Computed values

1. NH2/H-terminated Si(100)-(2×1) (one of each per dimer, all NH2 on one side of the row), etch step (*Si)2(*SiH)Si(NH2) + HF(g) + H2O(g) → (*Si)2(*SiH)SiF + H2O(g) + NH3(g) (HF replacing NH2, with H2O as the proton's relay), in-plane cell area of 1.18 nm²: transition-state theory on r2SCAN+rVV10 (remark: this method missed its lab check on barriers) common logarithm of the rate coefficient in s⁻¹ for crossing the barrier from the adsorbed state at 25 °C 5.3, common logarithm of the rate coefficient in s⁻¹ for crossing the barrier from the adsorbed state at 250 °C 8.4, common logarithm of the rate coefficient in s⁻¹ for crossing the barrier from the adsorbed state at 600 °C 10.0
2. bare Si(001)-(2×1) surface, biaxial strain +1.5%, reaction Ge (second layer) + Si (top layer) → Ge (top layer) + Si (second layer) (direct exchange between the top two layers; the two bonded atoms swap places directly, with no adatom or vacancy to help), surface supercell of 2.44 nm²: transition-state theory on RPBE//r2SCAN+rVV10 (remark: not checked against measurements; a bare dimer is flat rather than buckled in some state; a higher saddle may lie on the way; on this stretched face a flat dimer may be lower) log10 k (k in s⁻¹) at 400 °C 1.0, log10 k (k in s⁻¹) at 600 °C 3.8, log10 k (k in s⁻¹) at 800 °C 5.7, log10 k (k in s⁻¹) at 1000 °C 6.9
3. α-cristobalite SiO2(101) at a coverage of 4.9 NH2 nm⁻², reaction N-H* + Sn(NMe2)4 → N-Sn(NMe2)3* + HNMe2 (first ligand exchange), surface supercell of 1.63 nm²: transition-state theory on ωB97M-V//r2SCAN+rVV10 (remark: r2SCAN+rVV10 missed its lab check on barriers; the surface is metastable, as it has a lower form) log10 of the rate coefficient in s⁻¹ for crossing the barrier out of the adsorbed state at 100 °C 3.4, log10 of the rate coefficient in s⁻¹ for crossing the barrier out of the adsorbed state at 200 °C 5.4, log10 of the rate coefficient in s⁻¹ for crossing the barrier out of the adsorbed state at 300 °C 6.7, log10 of the rate coefficient in s⁻¹ for crossing the barrier out of the adsorbed state at 400 °C 7.6